DFT results

Within harmonic transition-state theory on RPBE//rev-vdW-DF2, the reaction RuCp2* → Ru(cyclo[CCHCHCHCH])(Cp)* + H* on Ru(0001) precovered with 1.3 (Cp) per nm² (1.59 nm² cell) (remark: may be too fast, as any rise to the separated fragments isn't counted; the reactant is unbound in this method, so this means little) is found to have a log10(k1/s⁻¹), forward step, T = 200 °C of 6.5, a log10(k1/s⁻¹), forward step, T = 300 °C of 7.6 and a log10(k1/s⁻¹), forward step, T = 400 °C of 8.4.

the reaction WH2Cp2* → WHCp2* + H* on W(110) was studied in harmonic transition-state theory on r2SCAN+rVV10//rev-vdW-DF2 (remark: the same calculation in rev-vdW-DF2 missed its lab check on barriers; the barrier may be far too high, as the path may not begin at the reactant's lowest pose; it probably has a faster way to split), where its log10(k1/s⁻¹), forward step, T = 200 °C equals 9.7, its log10(k1/s⁻¹), forward step, T = 300 °C equals 10.4, its log10(k1/s⁻¹), forward step, T = 400 °C equals 10.9, its log10 of the reverse rate coefficient in s⁻¹ per surface site at 300 °C, for unit coverages of the reacting species equals 7.1 and its log10 of the probability of reaction per surface impingement from the gas at 300 °C equals 0.0.

the reaction RhF6* + Si* → RhF5* + SiF* on the Rh(111) surface was studied in harmonic transition-state theory on rev-vdW-DF2 (remark: this method missed its lab check on barriers), where its common logarithm of the rate constant of the forward reaction in s⁻¹ per site, at 200 °C and unit coverages equals 13.0, its common logarithm of the rate constant of the forward reaction in s⁻¹ per site, at 300 °C and unit coverages equals 12.9, its common logarithm of the rate constant of the forward reaction in s⁻¹ per site, at 400 °C and unit coverages equals 12.8 and its log10 of the reverse rate coefficient in s⁻¹ per surface site at 300 °C, for unit coverages of the reacting species equals -12.9.

the reaction MoCp(CO)* → Mo(CO)* + (Cp)* on Mo(110) was studied in harmonic transition-state theory on rev-vdW-DF2 (remark: this method missed its lab check on barriers; close to its periodic image, so may depend on the cell's size), where its log10(k1/s⁻¹), forward step, T = 200 °C equals 2.0, its log10(k1/s⁻¹), forward step, T = 300 °C equals 3.9 and its log10(k1/s⁻¹), forward step, T = 400 °C equals 5.2.

Within harmonic transition-state theory on optB88-vdW//rev-vdW-DF2, the reaction SiCl* → Cl* + Si* on Si-terminated tetragonal MoSi2(112) precovered with 4.8 Si per nm² (1.24 nm² cell) (remark: the same calculation in rev-vdW-DF2 missed its lab check on clean surfaces' barriers; the barrier may be far too high, as the path may not begin at the reactant's lowest pose; the surface itself rearranges; a lower path, on which other bonds change too, may exist) is found to have a log10(k1/s⁻¹), forward step, T = 200 °C of 2.4, a log10(k1/s⁻¹), forward step, T = 300 °C of 4.2 and a log10(k1/s⁻¹), forward step, T = 400 °C of 5.5.

scission of surface-bound CF3C(O)CC(CF3)O into surface-bound CC(CF3)O and CF3CO on Ir(111) was studied in harmonic transition-state theory on rev-vdW-DF2 (remark: this method missed its lab check on barriers), where its log10(k1/s⁻¹), forward step, T = 200 °C equals 6.9, its log10(k1/s⁻¹), forward step, T = 300 °C equals 7.9, its log10(k1/s⁻¹), forward step, T = 400 °C equals 8.6 and its log10 of the reverse rate coefficient in s⁻¹ per surface site at 300 °C, for unit coverages of the reacting species equals 5.4.

Within harmonic transition-state theory on optB88-vdW//rev-vdW-DF2, the reaction TiCl2* + H* → TiCl* + HCl* on Si/Ti-terminated C54-TiSi2(131) (axes a < b < c) (remark: the same calculation in rev-vdW-DF2 missed its lab check on barriers; freeing the products takes more than this barrier; the saddle is mainly another motion than the bond's breaking; a reactant or product has no intact minimum) is found to have a common logarithm of the rate constant of the forward reaction in s⁻¹ per site, at 200 °C and unit coverages of -17.9, a common logarithm of the rate constant of the forward reaction in s⁻¹ per site, at 300 °C and unit coverages of -12.3 and a common logarithm of the rate constant of the forward reaction in s⁻¹ per site, at 400 °C and unit coverages of -8.3.

Within harmonic transition-state theory on rev-vdW-DF2, COOH* → CO2* + H* on Al/Sc-terminated Al3Sc(111) (remark: this method missed its lab check on barriers) is found to have a log10(k1/s⁻¹), forward step, T = 200 °C of 7.5, a log10(k1/s⁻¹), forward step, T = 300 °C of 8.5, a log10(k1/s⁻¹), forward step, T = 400 °C of 9.3 and a log10 of the reverse rate coefficient in s⁻¹ per surface site at 300 °C, for unit coverages of the reacting species of 0.4.

the reaction Mo(NH2)I* → MoI* + NH2* on Mo/N-terminated β-Mo2N(001) was studied in harmonic transition-state theory on RPBE//rev-vdW-DF2 (remark: the program warned about an electronic state), where its log10(k1/s⁻¹), forward step, T = 200 °C equals 0.6, its log10(k1/s⁻¹), forward step, T = 300 °C equals 2.8 and its log10(k1/s⁻¹), forward step, T = 400 °C equals 4.3.

Within harmonic transition-state theory on optB88-vdW//rev-vdW-DF2, the reaction N2* → 2 N* on Si-terminated CoSi2(111) precovered with 16.1 Si per nm² (1.12 nm² cell) (remark: the same calculation in rev-vdW-DF2 missed its lab check on clean surfaces' barriers; the surface itself rearranges) is found to have a log10(k1/s⁻¹), forward step, T = 200 °C of -6.9, a log10(k1/s⁻¹), forward step, T = 300 °C of -4.2, a log10(k1/s⁻¹), forward step, T = 400 °C of -2.2 and a log10 of the probability of reaction per surface impingement from the gas at 300 °C of -16.4.

CH3CHCH2* → CH2CHCH2* + H* on Al/Rh-terminated RhAl(110) was studied in harmonic transition-state theory on rev-vdW-DF2 (remark: this method missed its lab check on barriers), where its log10(k1/s⁻¹), forward step, T = 200 °C equals 6.9, its log10(k1/s⁻¹), forward step, T = 300 °C equals 7.9, its log10(k1/s⁻¹), forward step, T = 400 °C equals 8.6, its log10 of the reverse rate coefficient in s⁻¹ per surface site at 300 °C, for unit coverages of the reacting species equals 6.1 and its log10 of the probability of reaction per surface impingement from the gas at 300 °C equals -0.8.

Within harmonic transition-state theory on r2SCAN+rVV10//rev-vdW-DF2, the elementary step CH3CHCH* + * → CH3CHC* + H* on Co(0001) (remark: the same calculation in rev-vdW-DF2 missed its lab check on barriers) is found to have a log10(k1/s⁻¹), forward step, T = 200 °C of 9.6, a log10(k1/s⁻¹), forward step, T = 300 °C of 10.2, a log10(k1/s⁻¹), forward step, T = 400 °C of 10.7 and a log10 of the reverse rate coefficient in s⁻¹ per surface site at 300 °C, for unit coverages of the reacting species of 7.9.

Within harmonic transition-state theory on optB88-vdW//rev-vdW-DF2, the reaction CH3NCH* → CH2NCH* + H* on Si-terminated IrSi(011) (axes b < a < c) (remark: the same calculation in rev-vdW-DF2 missed its lab check on barriers) is found to have a log10(k1/s⁻¹), forward step, T = 200 °C of 0.1, a log10(k1/s⁻¹), forward step, T = 300 °C of 2.2, a log10(k1/s⁻¹), forward step, T = 400 °C of 3.7 and a log10 of the reverse rate coefficient in s⁻¹ per surface site at 300 °C, for unit coverages of the reacting species of 7.9.

splitting of chemisorbed CHNH into adsorbed HCN and a hydrogen adatom on Si-terminated Mo3Si(110) was studied in harmonic transition-state theory on RPBE//rev-vdW-DF2, where its log10(k1/s⁻¹), forward step, T = 200 °C equals 0.2, its log10(k1/s⁻¹), forward step, T = 300 °C equals 2.6, its log10(k1/s⁻¹), forward step, T = 400 °C equals 4.2 and its log10 of the reverse rate coefficient in s⁻¹ per surface site at 300 °C, for unit coverages of the reacting species equals 6.5.

the reaction Zn(iPr-amd)* → Zn* + iPr-amd* on Cu(111) (iPr-amd: N,N'-diisopropylacetamidinate) was studied in harmonic transition-state theory on rev-vdW-DF2 (remark: this method missed its lab check on barriers; the saddle has no imaginary mode on a rigid slab), where its log10(k1/s⁻¹), forward step, T = 200 °C equals 5.7, its log10(k1/s⁻¹), forward step, T = 300 °C equals 6.6, its log10(k1/s⁻¹), forward step, T = 400 °C equals 7.2 and its log10 of the reverse rate coefficient in s⁻¹ per surface site at 300 °C, for unit coverages of the reacting species equals 11.2.